DFT results

Calculations on BiSbTe3 in R3m with vdW-DF-cx yield a magnetic moment of 0.00 μB/atom. Calculations on Ba8Ca8Mo7SeF56 in P1 with r2SCAN+U (remark: the magnetic order is undecided) yield a magnetic moment of 0.28 μB/atom. Calculations on As2TeSe2 in P21/c with r2SCAN yield a magnetic moment of 0.00 μB/atom. Calculations on Cd6PdO8 in Fm-3m with r2SCAN+rVV10 yield a magnetic moment of 0.00 μB/atom. With r2SCAN, we obtain for Ba2AgO3 in Cmcm a magnetic moment of 0.00 μB/atom. Calculations on Li7In2 in P-3m1 with r2SCAN yield a magnetic moment of 0.00 μB/atom. With HSE06, we obtain for Cd15MnO16 in Im-3m (remark: the magnetic order is undecided) a magnetic moment of 0.16 μB/atom. With r2SCAN+rVV10, we obtain for PrInTe2 in R-3m (remark: 4f moments left out) a magnetic moment of 0.00 μB/atom. Calculations on W2CuAl5 in P4/mmm with PBEsol yield a magnetic moment of 0.00 μB/atom. Calculations on NaSi2N3 in Cmc21 with r2SCAN yield a magnetic moment of 0.00 μB/atom. Calculations on tetradymite (Bi2Te2S) with vdW-DF-cx yield a magnetic moment of 0.00 μB/atom. Calculations on MgBe2P2 in P-3m1 with r2SCAN yield a magnetic moment of 0.00 μB/atom.